Computed values

- low-density a-InGaZnO₄ model with ρ = 4.75 g·cm⁻³, O atom (bonded to 1 In and 3 Zn; 3.64 Å from the defect) at interstitial H (charge +1; as a hydroxyl; nearest metals Ga at 2.4 Å, Zn at 2.6 Å, In at 2.7 Å, Ga at 3.2 Å and Zn at 3.3 Å): r2SCAN (remark: such values missed their lab check; a learned potential made the glass; includes a lasting rearrangement of the glass) quadrupole coupling C_Q of ¹⁷O -2.90 MHz, field-gradient asymmetry η 0.58
- β-Ga2O3 (C2/m), C on O's site next to Ca on Ga's site, charge 0, spin 1/2, on the O site with 3 Ga at a mean 1.91 Å and the Ga site with 6 O at a mean 2.00 Å, about C1 symmetry, nucleus: Ca with 5 O at 2.16 to 2.34 Å and 1 C at 2.58 Å, part of the defect, 2.58 Å from the atom with the most spin: HSE06 (remark: the isotropic part lacks core polarization) isotropic ⁴³Ca hyperfine coupling a -19.4 MHz, axial ⁴³Ca hyperfine coupling b (A∥ = a + 2b) -2.64 MHz
- α-quartz SiO2 (P3221), Re on Si's site, charge 0, spin 1/2, about C2 symmetry, nucleus: O with 2 Si at 1.61 Å, 4.25 Å from the atom with the most spin, mean of 2 alike: HSE06 isotropic ¹⁷O hyperfine coupling a -0.61 MHz, axial ¹⁷O hyperfine coupling b (A∥ = a + 2b) -0.22 MHz, quadrupole coupling eQVzz/h of ¹⁷O -5.50 MHz, field-gradient asymmetry η 0.20, net spin on the atom (in its Voronoi cell) 0.001 electrons
- the reaction MoCp(CO)2(NO)* → MoCp(CO)(NO)* + CO* on Mo(110) precovered with 4.6 NH per nm², 1.75 nm² cell: r²SCAN+rVV10//rev-vdW-DF2 (remark: the same calculation in rev-vdW-DF2 missed its lab check on clean surfaces' barriers) energy of the transition state relative to the gas-phase reactant -5.57 eV, energy of the transition state less that on the clean surface, both relative to the gas 0.67 eV
- β-Si3N4(0001) with 6.0 NH2 and 6.0 NH per nm², etch step (*N)2(*NH)Si(NH2) + HF(g) + HF(g) → (*N)(*NH)SiF(NH2) + *NH + HF(g) (HF breaking the Si-N back bond (to *N), with a second HF as the proton's relay), 1.50 nm² cell: RPBE//r²SCAN+rVV10 (remark: r2SCAN+rVV10 missed its lab check on barriers; a better way to the gas may need less; a higher saddle may lie on the way; the saddle covers only a later part of the step) overall barrier (largest rise from any state to a later one, desorption included) 2.26 eV
- pristine Ge(100) in the p(2×2) buckled-dimer reconstruction after an uptake of 6.3 Cl atoms nm⁻², recoil ejection of GeCl from the surface, kick along the outward normal to the group GeCl as a whole, which has 3 Ge-Ge bonds to the surface and whose Ge lies 2.03 Å below the highest atom, 1.28 nm² cell at 0 K, one trajectory after a recoil of 6.591 eV: r²SCAN molecular dynamics kinetic energy of the GeCl along the normal (at 166.52 fs) 1.04 eV, kinetic energy of the GeCl along the normal (at 202.25 fs) 0.83 eV
- bare rutile SnO2(110), ordered monolayer of the thiol C6HF5S (R-SH → RS* + H*, R = pentafluorophenyl, H* on a surface anion): r²SCAN+rVV10 on rev-vdW-DF2 geometries (remark: not checked against measurements; sensitive to the slab's thickness; a small difference, which magnifies errors) reaction energy per added molecule (on going from 1.86 to 2.33 per nm², negative if favourable) -1.9 eV, reaction energy per added molecule (on going from 2.33 to 3.11 per nm², negative if favourable) -1.7 eV
- V (#229), (110) facet, 16.9 Å slab, relaxed in the 1×1 cell, cut between atomic planes 2.11 Å apart, for the outermost V atom: r2SCAN (remark: r2SCAN probably overstates the clean faces' magnetism) outward displacement from the bulk site -0.12 Å, lateral displacement from the bulk site 0.00 Å, Bader charge -0.10 e, shortest V-V distance 2.49 Å, atomic magnetic moment 0.70 μB
- non-crystalline Ga-Zn oxide of metal composition Ga:Zn = 5:1, O atom (bonded to 3 Ga; 3.52 Å from the defect) at an O vacancy holding two H (charge 0; as two H on metals; the missing O was bonded to 3 Ga; nearest metals Ga at 1.7 Å, Ga at 1.9 Å, Ga at 2.1 Å, Zn at 2.9 Å and Ga at 3.0 Å): HSE06 on r²SCAN geometries (remark: such values missed their lab check; a learned potential made the glass) quadrupole coupling C_Q of ¹⁷O 3.76 MHz
- clean Ir(111) surface, band of the rock of CH3 bonded to Si (mixed with the antisymmetric Si-C stretch of CH3 bonded to Si; the 2nd highest in wavenumber of 3 such; 2 modes per cell) at the reacting site before the step Cl* + SiMe3* → SiMe3Cl (earlier: SiMe3Cl dissociates at its bond to Cl), 1.0 nm² cell: PBEsol (remark: such values missed their lab check in r2SCAN+rVV10) harmonic wavenumber (intensity-weighted mean) 705 cm-1
- reaction Cu(CF2C(O)CHC(CF3)O)(hfac)* → Cu(hfac)* + CF2C(O)CHC(CF3)O* on Al/Cu-terminated η2-CuAl(001) (axes b < c < a), hfac: hexafluoroacetylacetonate: harmonic transition-state theory on optB88-vdW//rev-vdW-DF2 (remark: the same calculation in rev-vdW-DF2 missed its lab check on barriers; the barrier may be too low, as DFT didn't follow the whole path) log10 of the forward rate constant in s⁻¹ (200 °C) 10.9, log10 of the forward rate constant in s⁻¹ (300 °C) 11.2, log10 of the forward rate constant in s⁻¹ (400 °C) 11.4, log10 of the backward rate constant in s⁻¹ (300 °C, per site at unit coverages) 2.8
- fluorinated m-ZrO₂(-111) with 18.0 F/nm², reaction Zr(acac)2* + F* + Hacac(g) → Zr(acac)3* + HF(g) at a top Zr atom (originally bonded to 6 F; already out on the surface, 6.4 Å from its lattice site), in a rebuilt form of the surface, 1.33 nm² cell: HSE06-D3(BJ)//r²SCAN+rVV10 (remark: not checked against measurements; crowded by its periodic images; the surface has many rebuilt forms, and lower ones may exist; the surface is metastable, as it has a lower form) reaction energy of the ligand's uptake -0.08 eV
- amorphous In-Ga-Zn oxide (In:Ga:Zn = 2:1:3), O atom (bonded to 3 In and 1 Zn; 3.89 Å from the defect) at interstitial H (charge -1; as a hydroxyl; nearest metals Zn at 2.2 Å, In at 2.4 Å, In at 2.6 Å, Zn at 2.7 Å and Zn at 2.8 Å): HSE06 on r²SCAN geometries (remark: such values missed their lab check; a learned potential made the glass; it may ionize in a larger cell; metals trap two of the electrons, and in HSE06 such forms are almost never as stable as charge +1) quadrupole coupling C_Q of ¹⁷O 2.38 MHz
- m-ZrO₂(-111) surface, adsorbate-free, reaction TiCl4 → TiCl3* + Cl* (dissociative adsorption), 1.33 nm² cell: transition-state theory on RPBE//r²SCAN+rVV10 (remark: r2SCAN+rVV10 missed its lab check on barriers) log10 of the rate constant of crossing the barrier in s⁻¹ (from the adsorbed state, 100 °C) 5.9, log10 of the rate constant of crossing the barrier in s⁻¹ (from the adsorbed state, 200 °C) 7.3, log10 of the rate constant of crossing the barrier in s⁻¹ (from the adsorbed state, 300 °C) 8.2, log10 of the rate constant of crossing the barrier in s⁻¹ (from the adsorbed state, 400 °C) 8.8
- monoclinic HfO2 (P21/c), S on O's site next to Sr on Hf's site, charge -1, spin 1/2, on the O site with 3 Hf at a mean 2.08 Å, about C1 symmetry, nucleus: O with 3 Hf at 2.07 to 2.20 Å and 1 Sr at 2.42 Å, 3.02 Å from the atom with the most spin: PBEsol on HSE06 geometries (remark: this charge is never the stable one) isotropic ¹⁷O hyperfine coupling a -7.15 MHz, axial ¹⁷O hyperfine coupling b (A∥ = a + 2b) -4.63 MHz, quadrupole coupling eQVzz/h of ¹⁷O 0.87 MHz, net spin on the atom (in its Voronoi cell) 0.033 electrons
- the gas-phase ligand exchange Sc(Me-amd)Cp2 + Si2H6 → ScHCp2 + CH3NC(CH3)N(CH3)SiH2SiH3, Me-amd: N,N'-dimethylacetamidinate: ωB97M-V//ωB97X-D3(BJ) (remark: not checked against measurements) transition-state enthalpy at 298 K (relative to the separated reactants, singlet path, step 1 of 2) 44.1 kJ/mol
- indium aluminum arsenide (InAl₃As₄) (#215), cobalt on the aluminum site (Co_Al), an ordered alloy: r2SCAN (remark: this charge state isn't settled) distance from the Co atom to its nearest neighbour, As (charge 0) 2.37 Å, displacement of the Co atom from the lattice site (charge 0) 0.01 Å
- single Al adatom at an A step (with a square microfacet) of Ti(0001): transition-state theory on RPBE with PBEsol's prefactor (remark: the same calculation in r2SCAN+rVV10 missed its lab check on barriers; only a scale, as the barrier is under 3 kT) rate per path of hopping on the terrace (400 °C) 3.4e+11 s⁻¹
- alpha-Al₂O₃, carbon on the oxygen site next to a hydrogen interstitial (C_O–Hᵢ), net spin 0 μB at charge +1 and 1 μB at charge 0: DD-r²SCAN (remark: a lower electronic state was found; such values missed their lab check) vertical emission energy if radiative (electron capture at charge +1) 1.55 eV, vertical photoionization energy (electron release from charge 0) 8.75 eV, vertical emission energy if radiative (hole capture at charge 0) 1.40 eV, vertical photoionization energy (hole release from charge +1) 8.60 eV
- amorphous form of In₂O₃, O atom (bonded to 4 In; 3.89 Å from the defect) at interstitial H (charge +1; as a hydroxyl; nearest metals In at 2.6 Å, In at 2.6 Å, In at 2.6 Å, In at 2.7 Å and In at 2.8 Å): r2SCAN (remark: not checked against measurements; a learned potential made the glass; without the cell's charged background, about 0.2 eV higher per unit of positive charge; with the core hole its sign may differ) initial-state O 1s binding-energy shift (relative to its element's mean in the defect-free film) -0.09 eV, initial-state O 1s binding-energy shift (relative to the same atom without the defect) 0.08 eV
- PtSSe (Se-Pt-S from the top) on ZrS₂ halfway between AbC AcB and AbC BaC stacking, sites lettered from the bottom, anions in capitals, strained to a common lattice: optB86b-vdW (remark: not checked against measurements; sensitive to the choice of valence shells) energy relative to AbC AcB stacking 19.63 meV per unit cell, interlayer spacing between the facing atomic planes 3.015 Å
- a-In–Ga–Zn–O with cation ratio In:Ga:Zn = 5:1:6, O atom (bonded to 1 In and 3 Zn; 3.11 Å from the defect) at an O vacancy (charge +2; the missing O was bonded to 1 In, 1 Ga and 2 Zn; nearest metals Zn at 1.9 Å, Zn at 2.2 Å, Ga at 2.4 Å, In at 2.6 Å and Zn at 3.1 Å): r2SCAN (remark: such values missed their lab check; a learned potential made the glass) quadrupole coupling C_Q of ¹⁷O -2.83 MHz, field-gradient asymmetry η 0.50
- SiH3SiHSiH3 adsorbed on Si-terminated tetragonal MoSi2(112) precovered with 3.6 (Cp) per nm², 1.65 nm² cell: rev-vdW-DF2 (remark: the layer rearranges into a higher form than its reference, and a lower one may exist; the search may have missed a lower arrangement of the layer) shortest bond from adsorbate Si to surface Si 2.41 Å, longest Si-H bond length within the adsorbate 1.52 Å, longest Si-Si bond length within the adsorbate 2.37 Å
- gaseous V(NtBu)I3, name: (tert-butylimido)triiodovanadium: binary-encounter-Bethe (BEB) theory on G0W0 levels//ωB97X-D3(BJ) (remark: not checked against measurements) electron-impact ionization rate coefficient (Maxwellian electrons, kT = 2 eV) 1.6e-15 m³/s, electron-impact ionization rate coefficient (Maxwellian electrons, kT = 3 eV) 1.1e-14 m³/s, electron-impact ionization rate coefficient (Maxwellian electrons, kT = 5 eV) 6.2e-14 m³/s, electron-impact ionization rate coefficient (Maxwellian electrons, kT = 10 eV) 2.8e-13 m³/s
- a shorted capacitor of wurtzite Ga0.67Sc0.33N (0001) between Rh(111) electrodes, 8 cation planes thick, ordered alloy with zigzag chains of the rarer cation, fcc Rh strained to fit the film, abrupt single-domain model, planes counted from the interface that the polarization points away from: r²SCAN+rVV10 (remark: not checked against measurements) out-of-plane polar cation-anion offset in cation plane 7 0.58 Å, out-of-plane polar cation-anion offset in cation plane 8 0.64 Å
- non-crystalline In-Zn oxide of metal composition In:Zn = 1:3, Zn atom (bonded to 4 O; 3.46 Å from the defect) at interstitial H (charge -1; as H on metal; nearest metals Zn at 1.5 Å, Zn at 1.8 Å, Zn at 2.1 Å, Zn at 2.7 Å and Zn at 3.1 Å): LAK on r²SCAN geometries (remark: such values missed their lab check; a learned potential made the glass; usually not the lowest form at this charge) quadrupole coupling C_Q of ⁶⁷Zn -18.0 MHz
- gaseous NbOBr2, name: dibromooxoniobium: G0W0@ωB97X-D3(BJ)//ωB97X-D3(BJ) (remark: not checked against measurements) binding energy of occupied level 7 (counted from the highest, with levels of like energy grouped) 13.0 eV, binding energy of occupied level 8 (counted from the highest, with levels of like energy grouped) 13.1 eV, binding energy of occupied level 9 (counted from the highest, with levels of like energy grouped) 13.5 eV, binding energy of occupied level 10 (counted from the highest, with levels of like energy grouped) 13.8 eV, binding energy of occupied level 11 (counted from the highest, with levels of like energy grouped) 24.1 eV, binding energy of occupied level 12 (counted from the highest, with levels of like energy grouped) 27.9 eV
- h-BN (P63/mmc), Si on B's site next to interstitial H, at the measured lattice, charge +1, spin 1/2, about Cs symmetry, nucleus: N with 3 B at 1.44 to 1.45 Å, 3.63 Å from the atom with the most spin, mean of 2 alike: r²SCAN on HSE06 geometries (remark: this charge is never the stable one; in a test radical the isotropic part was over 25% off the all-electron value) isotropic ¹⁴N hyperfine coupling a 2.54 MHz, axial ¹⁴N hyperfine coupling b (A∥ = a + 2b) 0.58 MHz
- a-In–Ga–Zn–O with cation ratio In:Ga:Zn = 4:1:1, O atom (bonded to 2 In and 2 Ga; 2.88 Å from the defect) at an O vacancy (charge +2; the missing O was bonded to 2 In and 1 Ga; nearest metals In at 2.5 Å, Ga at 2.6 Å, In at 2.6 Å, In at 3.2 Å and In at 3.5 Å): r2SCAN (remark: such values missed their lab check; a learned potential made the glass) quadrupole coupling C_Q of ¹⁷O -2.43 MHz, field-gradient asymmetry η 0.14
- MeOH adsorbed on GaN(10-10), with one F on each top Ga and one H on each top N, coverage 1.01 per nm², intact: r²SCAN+rVV10 net Bader charge on the adsorbate 0.04 e, vacuum level shift on adsorption -0.63 eV
- CuAu-I ordered InGaAs₂, silicon on the indium site next to an indium vacancy defect (Si_In–Vac_In), In and Ga in alternate (001) planes (the real alloy is mostly random), charge -1, Cs symmetry, local vibrational mode: the highest of 3: PBEsol at r²SCAN's lattice harmonic wavenumber (64-site cell, one k-point) 343 cm-1
- intermetallic CuAl₂ (#140), osmium diffusion via vacancies, on Al's site, paired with a vacancy of Al, rich limits set by the pure elements or spontaneous vacancies, ignoring other compounds: PBEsol on r²SCAN geometries (remark: the same calculation in r2SCAN missed its lab check; diffusion in real samples may be far faster) activation energy of diffusion with equilibrium vacancies (Cu-rich) 2.13 eV, activation energy of diffusion with equilibrium vacancies (Al-rich) 2.40 eV